DFT results

| Crystal | Symmetry | Case | Theory | Remark | Result |
|---|---|---|---|---|---|
| KFeSSe | Cc | - | WC | not the ground state | density of states within about 0.2 eV of the Fermi level 0.489 states/eV per atom; spin polarisation near the Fermi level 48.39 %; largest spin moment on one atom 2.130 μB |
| Ta3Si5 | P4/mmm | at 10 GPa | r²SCAN+rVV10 | - | density of states within about 0.2 eV of the Fermi level 0.708 states/eV per atom |